First-principles data

## CaGa₂Sn (P4/mmm, no. 123)
DFT-r2SCAN results
remark: metallic, and in good metals electrons carry most of the heat
ratio of bulk modulus to shear modulus: 2.42
longitudinal sound velocity: 3.71 km/s
S-wave velocity V_S: 1.92 km/s
average sound velocity: 2.15 km/s
Debye temperature: 228 K
κ_ph,min: 0.53 W/(m K)

## PbBi2Nb2O9 (Cmc21)
DFT-r2SCAN results
ratio of bulk modulus to shear modulus: 1.57
longitudinal sound velocity: 3.89 km/s
S-wave velocity V_S: 2.28 km/s
average sound velocity: 2.53 km/s
Debye temperature: 312 K
κ_ph,min: 0.81 W/(m K)

## Co₂MnS₄ (Imma, no. 74)
DFT-r2SCAN results
remark: metallic, and in good metals electrons carry most of the heat
ratio of bulk modulus to shear modulus: 1.81
longitudinal sound velocity: 5.76 km/s
S-wave velocity V_S: 3.25 km/s
average sound velocity: 3.61 km/s
Debye temperature: 427 K
κ_ph,min: 1.1 W/(m K)

## H-type La₂Si₂O₇ (P1̄, no. 2)
DFT-r2SCAN results
ratio of bulk modulus to shear modulus: 2.74
longitudinal sound velocity: 6.10 km/s
S-wave velocity V_S: 3.02 km/s
average sound velocity: 3.39 km/s
Debye temperature: 424 K
κ_ph,min: 1.2 W/(m K)